Simulation summary

compound & space group & case & functional & remark & magnetic moment [μ_B/atom] \\
\hline
DyAgAu$_4$ & I$\bar{4}$m2 & - & GGA-PBEsol & - & 0.78 \\
Sr2MgRhO6 & I4/m & (100) surface, 5.5 Å film & r²SCAN & not the ground state & 0.30 \\
Cs$_2$RbCrF$_6$ & Fm$\bar{3}$m & - & LDA+U & - & 0.30 \\
FeIr$_2$ & P$\bar{3}$m1 & - & GGA-PBEsol & - & 0.78 \\
H2V2O5 & C2/m & (100) surface, 17.9 Å film & r²SCAN & - & 0.22 \\
UAs$_2$ & P4/nmm & - & DFT-LDA & - & 0.42 \\
BaMn$_2$C$_2$ & I4/mmm & - & r2SCAN-L & - & 0.49 \\
Mg$_4$Ce$_2$PtNi & Pm & - & mBEEF & - & 0.26 \\
GdS2 & P21/c & - & PBEsol+SOC & - & 2.32 \\
Fe$_2$Ir(001) slab & Cmcm & 4.0 Å slab & DFT-LDA & not the ground state & 1.64 \\
CrFe$_4$Rh & F$\bar{4}$3m & - & GGA-PBEsol & doubtful & 0.91 \\
Fe2Co2Ge & R-3m & (0001) surface, 12.4 Å film & r²SCAN & - & 1.74 \\
Ni$_7$Cu$_3$(100) slab & C2/m & 12.3 Å slab & DFT-LDA & - & 0.34 \\
MnCr2TaO8 & Cmmm & - & GGA-PBEsol & not the ground state & 0.66 \\
CaCoO & P42/mmc & - & HSE & - & 0.34 \\
BaMnP$_2$S$_8$(10$\bar{1}$0) slab & P$\bar{3}$ & 10.0 Å slab & DFT-LDA & - & 0.25 \\